tetragonal SnW2VTa4S2 in P4/mmm
functional: DFT-r2SCAN
net magnetic moment μ: 0.0 μB per atom

orthorhombic SnIr2Sb4Te in Pnnm
functional: DFT-r2SCAN
bulk modulus B: 103 GPa

monoclinic Au3Cs2Sb3 in C2
functional: r2SCAN+rVV10
V/N: 34 A^3/atom

monoclinic RuSbS in P2_1
functional: r2SCAN+rVV10
G-modulus: 93 GPa
Young's modulus (Y): 228 GPa

trigonal PtReNb2B5 in P-3m1
functional: DFT-r2SCAN
V/N: 10 A^3/atom

trigonal GeSbAsO6 in P3
functional: r2SCAN+rVV10
formation energy from the elements: -1.4 eV per atom

DyAlO3 in Pnma
functional: r2SCAN+rVV10
V/N: 10 A^3/atom

orthorhombic Sr6C in Pnma
functional: r2SCAN+D3
ρ_calc: 2.79 g/cm^3
energy above the convex hull of competing phases: 168 meV/atom
DOS at E_F: 0.75 per eV per atom

Rb3MnCr4Sb2O14 in P-1
functional: DFT-r2SCAN
bulk modulus B: 70 GPa

orthorhombic AlBe2CuS4 in Pmn2_1, nickel dopant on a copper site (NiCu)
functional: the study of a defect (r2SCAN, against HSE06's band edges)
defect formation energy E_f (E_F at midgap, most favorable chemical potentials): 0.42 eV

orthorhombic Sn3NiCo2(001) surface in Cmmm
functional: DFT-r2SCAN
surface energy σ: 1.0 J/m^2

orthorhombic GaCdBr3 in Pnma
functional: r2SCAN+rVV10
ρ_calc: 4.88 g/cm^3
energy above the convex hull of competing phases: 56 meV/atom
atomisation energy per atom: 2.59 eV per atom

tetragonal ordered InAs0.8P0.2 in I-4
functional: DFT-r2SCAN
V/N: 28 A^3/atom

Al12Hf35N25 in C2/m
functional: DFT-r2SCAN
G-modulus: 133 GPa
Young's modulus (Y): 327 GPa

NaWO3 in Im-3
functional: DFT-r2SCAN
formation energy from the elements: -2.3 eV per atom

tetragonal GaNaSe2 in I-42d
functional: r2SCAN+rVV10
m_h* along the lightest direction: 0.36 mₑ
hole effective mass in the heaviest direction: 1.02 mₑ
absolute VBM offset between spin channels: 0.00 eV
splitting between the top two valence bands at the VBM: 0.60 eV